Simulation summary

monoclinic FeMnSi2 (space group P21, monoclinic) / r²SCAN (remark: metallic, and in good metals electrons carry most of the heat) / B/G: 1.64 / longitudinal sound velocity: 7.57 km/s / transverse elastic wave velocity v_t: 4.40 km/s / v_m: 4.88 km/s / T_D: 646 K / κ_L,min: 1.8 W/m-K
CaLaRhGa (space group Amm2) / r²SCAN (remark: metallic, and in good metals electrons carry most of the heat) / B/G: 2.55 / longitudinal sound velocity: 3.76 km/s / transverse elastic wave velocity v_t: 1.91 km/s / v_m: 2.14 km/s / T_D: 218 K / κ_L,min: 0.49 W/m-K
monoclinic Rh3CoAs4 (space group Pm, monoclinic) / r²SCAN (remark: metallic, and in good metals electrons carry most of the heat) / B/G: 2.27 / longitudinal sound velocity: 5.27 km/s / transverse elastic wave velocity v_t: 2.78 km/s / v_m: 3.11 km/s / T_D: 374 K / κ_L,min: 0.98 W/m-K
trigonal Rh3Mn2Sb (space group P-3m1, trigonal) / r²SCAN (remark: metallic, and in good metals electrons carry most of the heat) / B/G: 2.37 / longitudinal sound velocity: 5.41 km/s / transverse elastic wave velocity v_t: 2.81 km/s / v_m: 3.14 km/s / T_D: 380 K / κ_L,min: 1.0 W/m-K
Sn5As4P (space group I4/mmm) / r²SCAN (remark: metallic, and in good metals electrons carry most of the heat) / B/G: 1.68 / longitudinal sound velocity: 4.48 km/s / transverse elastic wave velocity v_t: 2.58 km/s / v_m: 2.86 km/s / T_D: 298 K / κ_L,min: 0.66 W/m-K
monoclinic Y6Ge3AsS2 (space group C2/m, monoclinic) / r²SCAN (remark: metallic, and in good metals electrons carry most of the heat) / B/G: 2.02 / longitudinal sound velocity: 4.95 km/s / transverse elastic wave velocity v_t: 2.70 km/s / v_m: 3.01 km/s / T_D: 311 K / κ_L,min: 0.69 W/m-K
trigonal InMgBiCl6 (space group P-31c, trigonal) / r2SCAN+rVV10 / B/G: 3.37 / longitudinal sound velocity: 2.84 km/s / transverse elastic wave velocity v_t: 1.31 km/s / v_m: 1.47 km/s / T_D: 142 K / κ_L,min: 0.32 W/m-K
tetragonal MnMgSc2 (space group P4/mmm, tetragonal) / r²SCAN (remark: metallic, and in good metals electrons carry most of the heat) / B/G: 1.73 / longitudinal sound velocity: 5.52 km/s / transverse elastic wave velocity v_t: 3.15 km/s / v_m: 3.50 km/s / T_D: 376 K / κ_L,min: 0.85 W/m-K